## pristine AlN(10-10), ordered monolayer of the phosphonic acid C12H27O3P (R-PO(OH)2 → RPO3H* + H*, R = dodecyl, H* on a surface anion), 2.59 molecules per nm², 2 per cell
rev-vdW-DF2 results
remark: this kind of calculation missed its lab check; protons moved, so the layer isn't quite the equation's product
monolayer height, measured from the uncoated surface's highest atom to the molecules' highest atom with H omitted: 9.8 angstrom

## Ru(0001) with no preadsorbed species, band of the rock of CH3 bonded to Ru and Si (the 3rd highest in wavenumber of 3 such; 2 modes per cell) at the reacting site before the step SiMe3* → SiMe2* + Me* (earlier: SiMe3(NMe2) dissociates at its bond to NMe2), 1.0 nm² cell
DFT (PBEsol) results
remark: such values missed their lab check in r2SCAN+rVV10
intensity-weighted band center in the harmonic approximation: 671 cm-1

## In dissolved interstitially in a-SiCN:H with 21% H, charge +2, Fermi level at mid-gap, mean over cells' lowest sites
r2SCAN meta-GGA results
remark: not checked against measurements; the glass is a bond-switching model; the guest binds to a flaw of the glass in some cells; the glass settled further in some cells; charge or spin leaves the guest in some cells
solution energy relative to bulk In: 3.17 eV
solution energy relative to a free indium atom: 0.78 eV

## diamond cubic Si [Fd-3m], W_{Si} defect, charge -1, spin 1/2, about D2d symmetry, nucleus: Si with 4 Si at 2.35 to 2.36 Å, 3.88 Å from the atom with the most spin, mean of 8 alike
DD-PBE0 on HSE06 geometries results
remark: the isotropic part lacks core polarization
Fermi-contact hyperfine coupling a for silicon-29: -3.89 MHz
anisotropic ²⁹Si hyperfine constant b (A∥ = a + 2b): -0.86 MHz

## protonolysis reaction Si(OCH₃)₂(OH)₂(g) + H₂O(g) → Si(OCH₃)(OH)₃(g) + CH₃OH(g)
transition-state theory with Eckart tunneling on PBE0-D3(BJ)//ωB97X-D3(BJ) results
remark: the same calculation in ωB97M-V missed its lab check on rates
log₁₀ of the second-order rate constant (cm³ molecule⁻¹ s⁻¹) in the infinite-pressure limit at 100 °C: -25.5
log₁₀ of the second-order rate constant (cm³ molecule⁻¹ s⁻¹) in the infinite-pressure limit at 200 °C: -23.3
log₁₀ of the second-order rate constant (cm³ molecule⁻¹ s⁻¹) in the infinite-pressure limit at 300 °C: -21.8
log₁₀ of the second-order rate constant (cm³ molecule⁻¹ s⁻¹) in the infinite-pressure limit at 400 °C: -20.7

## an O vacancy with 2 N in place of 2 O beside it near the interface of amorphous HfO2 on amorphous In3GaZn2O8, 0.5 Å into the amorphous In3GaZn2O8 from interface 1
HISS results
remark: one site in one model; the glass itself may hold the carrier; involves a charge at which two N have bonded as N2 or its anion; the defect moves or rebonds away from this site; the same calculation in HSE06 missed its lab check
(+5/-2) charge transition level above the a-In₃GaZn₂O₈ VBM: 2.88 eV

## bare Ir(111), ordered monolayer of the carboxylic acid C12H24O3 (R-COOH → RCOO* + ½ H2, R = 11-hydroxyundecyl), 4.49 molecules per nm², 2 per cell
BEEF-vdW on rev-vdW-DF2 geometries results
remark: not checked against measurements
Φ_bare: 5.72 eV

## gaseous Rh(iPr-amd)(C2H4), name: (N,N'-diisopropylacetamidinato)(ethylene)rhodium
G0W0@ωB97X-D3(BJ)//ωB97X-D3(BJ) results
remark: not checked against measurements
binding energy of occupied level 7, counted from the highest, with levels of like energy grouped: 11.2 eV
binding energy of occupied level 8, counted from the highest, with levels of like energy grouped: 11.4 eV
binding energy of occupied level 9, counted from the highest, with levels of like energy grouped: 12.2 eV
binding energy of occupied level 10, counted from the highest, with levels of like energy grouped: 12.3 eV
binding energy of occupied level 11, counted from the highest, with levels of like energy grouped: 12.6 eV
binding energy of occupied level 12, counted from the highest, with levels of like energy grouped: 12.8 eV